According to PBEsol, TiTa2NbC4 [Cm] has a N(E) within ~0.2 eV of EF of 0.315 states/eV per atom. At the PBE+U level, EuPt2CP [Cmcm] shows a ΔEf of -0.27 eV/atom. According to r2SCAN, a sheet of In2Te2S has a work function Φ of 5.42 eV. According to PBE+U, EuMnSe2 [Pnma] has a mean atomic volume of 29.2 Å3/atom.